Computed values

According to PET-OMAD-S (machine-learned potential), MgCd2S3 (space group P3m1) (+3.6% biaxial strain in the (0001) plane) has a V/N of 24.9 Å³/atom.